Calculations on BiSrAgTe₃ in Cmcm with r2SCAN+rVV10 yield a shear modulus of 17 GPa and a Young's modulus E of 45 GPa.